formula; symmetry; case; functional; result
tetragonal Ba1 Cu1 Fe1 Lu1 O5; No. 99; (103) slab, O-terminated, with Cu, half a layer of O and LuO beneath and, on the other side, terminated by half a layer of O, with Ba, O and Fe beneath; r2SCAN+U; "averaged surface energy E_surf 1.03 J/m2; tensile surface stress averaged over both faces and all in-plane directions 1.2 N/m"
cubic YOF; No. 216; (211) slab, terminated by half a layer of YOF, with YOF beneath; r2SCAN; "averaged surface energy E_surf 1.21 J/m2; E − E_VBM of occupied surface states 1.20 eV; offset of the empty surface band minimum below the bulk CBM 1.06 eV; tensile surface stress averaged over both faces and all in-plane directions 0.6 N/m"
orthorhombic Ge1 Pd1 Y1; No. 44; (031) slab, Y3PdGe2-terminated, with Pd beneath and, on the other side, Y3PdGe-terminated, with Pd beneath; r2SCAN; "averaged surface energy E_surf 1.18 J/m2; tensile surface stress averaged over both faces and all in-plane directions 1.0 N/m"
ScAl3; P63/mmc; (10-10) surface, ending in half a plane of Al over Sc and, on the other side, ending in half a plane of Al over Sc2Al2; r2SCAN; "averaged surface energy E_surf 1.46 J/m2; tensile surface stress averaged over both faces and all in-plane directions 1.3 N/m"
V-phase Sc2AlSi2; -; (100) slab, Al-terminated, with Si beneath and, on the other side, Si-terminated, with Sc beneath; r2SCAN; "averaged surface energy E_surf 1.40 J/m2; tensile surface stress averaged over both faces and all in-plane directions 1.0 N/m"
tetragonal Mg1 Mn1 Se2; No. 115; (100) slab, MgSe-terminated, with MnSe beneath and, on the other side, MnSe-terminated, with MgSe beneath; r2SCAN+rVV10; "averaged surface energy E_surf 0.64 J/m2; E − E_VBM of occupied surface states 0.27 eV; offset of the empty surface band minimum below the bulk CBM 0.12 eV; tensile surface stress averaged over both faces and all in-plane directions 0.1 N/m"
orthorhombic Mo1 N2 Zr1; No. 62; (001) slab, Mo-terminated, with 2 N beneath and, on the other side, Zr-terminated, with N beneath; r2SCAN; "averaged surface energy E_surf 2.42 J/m2; tensile surface stress averaged over both faces and all in-plane directions -0.7 N/m"
orthorhombic Ge1 Pd2 Sr2; No. 43; (111) slab, terminated by half a layer of SrPd, with Sr beneath; r2SCAN; "averaged surface energy E_surf 0.83 J/m2; tensile surface stress averaged over both faces and all in-plane directions 1.1 N/m"
orthorhombic Ag4 Ca3 Ge4; No. 71; (001) slab, Ca-terminated, with 2 Ag beneath and, on the other side, CaGe2-terminated, with Ca beneath; r2SCAN; "averaged surface energy E_surf 0.93 J/m2; tensile surface stress averaged over both faces and all in-plane directions 0.3 N/m"
TiMo2AlC2; P63/mmc; (10-11) surface, ending in Al (out of AlC) over Mo, Mo, C (out of AlC), Ti, C, AlC and Mo and, on the other side, ending in Mo over C, Al (out of AlC), Mo, Ti, Mo, C (out of AlC) and C; r2SCAN; "averaged surface energy E_surf 2.26 J/m2; tensile surface stress averaged over both faces and all in-plane directions 2.5 N/m"
hexagonal YPdAl; P-62m; (11-21) surface, ending in 2 Pd over 2 Y and, on the other side, ending in Al over Pd; r2SCAN; "averaged surface energy E_surf 1.30 J/m2; tensile surface stress averaged over both faces and all in-plane directions 1.0 N/m"
tetragonal Cr1 O6 Rh1 Sn1; No. 102; (001) slab, terminated by half a layer of SnO2, with RhO2 beneath and, on the other side, terminated by half a layer of SnO2, with CrO2 beneath; r2SCAN; "averaged surface energy E_surf 2.07 J/m2; tensile surface stress averaged over both faces and all in-plane directions 1.3 N/m"
ScRh6P4; P-6; (20-21) surface, ending in P over Rh and, on the other side, ending in P over RhP2; r2SCAN; "averaged surface energy E_surf 1.51 J/m2; tensile surface stress averaged over both faces and all in-plane directions 2.8 N/m"
monoclinic Lu1 O3 Y1; No. 5; (110) slab, O-terminated, with YO and Y2O beneath and, on the other side, YO3-terminated, with Lu3O3 beneath; r2SCAN; "averaged surface energy E_surf 1.41 J/m2; E − E_VBM of occupied surface states 0.33 eV; offset of the empty surface band minimum below the bulk CBM 0.68 eV; tensile surface stress averaged over both faces and all in-plane directions 0.4 N/m"
hexagonal Gd1 In1 O3; No. 185; (21-30) slab, terminated by In0.5O (out of Gd1 In1 O3), with half a layer of O, GdIn0.5O (out of GdInO), half a layer of O and Gd1 In1 O3 beneath and, on the other side, terminated by half a layer of O, with 0.5 In (out of GdInO), half a layer of O, GdIn0.5O2 (out of Gd1 In1 O3) and Gd1 In1 O3 beneath; r2SCAN; "averaged surface energy E_surf 1.09 J/m2; E − E_VBM of occupied surface states 0.12 eV; tensile surface stress averaged over both faces and all in-plane directions 0.7 N/m"
tetragonal Cr1 F4 Sr1; No. 140; (101) slab, F-terminated, with Cr beneath and, on the other side, F-terminated, with Sr beneath; r2SCAN+U; "averaged surface energy E_surf 0.67 J/m2; E − E_VBM of occupied surface states 0.25 eV; offset of the empty surface band minimum below the bulk CBM 0.24 eV; tensile surface stress averaged over both faces and all in-plane directions 0.0 N/m"